Computed values

| crystal | space group | case | method | remark | effective mass of electrons [m₀] | experiment |
|---|---|---|---|---|---|---|
| monoclinic Ga3Al5PAs7 | Pm, monoclinic | constrained to the In3Al5PAs7 lattice | PBEsol | - | 0.06 | - |
| C24H16S2 | P21/c | at 1.5 GPa | rVV10 | - | 2.35 | - |
| orthorhombic In2O3 | Cmc21, orthorhombic | (001) in-plane biaxial strain of -1.5% | PBEsol | - | 0.28 | unstrained In2O3 (cubic, Ia-3): electron mass = 0.3 m_e |
| monoclinic Zr2SOH2Br2 | Pm, monoclinic | - | r2SCAN+rVV10 | - | 1.78 | - |
| zircon GdVO4 | - | - | PBEsol | - | 1.03 | - |
| tetragonal LiCd2GaS4 | I-4, tetragonal | (001) in-plane biaxial strain of +1.5% | r2SCAN | - | 0.23 | - |
| orthorhombic AgCNTe | Pnnm, orthorhombic | - | r2SCAN | - | 0.51 | - |
| monoclinic BaSrZrS4 | P21/m, monoclinic | - | r2SCAN | - | 0.70 | - |
| rhombohedral ZnAl4As4Se | R3m, rhombohedral | - | PBEsol | - | 0.34 | - |
| monoclinic Sn6H14O5 | C2, monoclinic | under 3 GPa pressure | HISS | - | 0.54 | - |
| Bi2O3 | P-421c | +0.5% biaxial strain in the (001) plane | SCAN | - | 0.34 | - |
| GaAl2B2As5 | R3m | - | r2SCAN+D3(BJ) | - | 0.24 | - |
| monoclinic C7H3F2N | P21/m, monoclinic | under 3 GPa pressure | optB88-vdW | - | 2.09 | - |
| trigonal InGa7Se7S | P3m1, trigonal | under 4.5 GPa pressure | LDA | doubtful | 0.34 | - |
| orthorhombic Ca2Zr2S3O3 | Fmm2, orthorhombic | - | GAM | - | 0.53 | - |
| C14H18Ag2Cl4N2 | C2/m | - | r2SCAN+D3(BJ) | doubtful | 1.44 | - |
| trigonal SiSe2 | P-3m1, trigonal | - | TASK | - | 0.35 | - |
| CO2-III | Cmce | at 4 GPa | rVV10 | - | 1.29 | - |
| monoclinic Mg6TeSe5 | C2/m, monoclinic | - | PBEsol | doubtful | 0.27 | - |
| orthorhombic Mg3TeSe2 | Immm, orthorhombic | (010) in-plane biaxial strain of +1% | GLLB-SC | - | 0.31 | - |
| Rb2Sb2TeSe3 | P1 | - | LDA | - | 0.47 | - |
| monoclinic Sr2BiNbO6 | C2/m, monoclinic | - | r2SCAN | - | 0.49 | - |
| YAgSSe | P21 | at 8 GPa | LAK | - | 0.70 | - |
| tetragonal GeSn2Zn3O6 | P4mm, tetragonal | under 2 GPa pressure | rev-vdW-DF2 | - | 0.71 | - |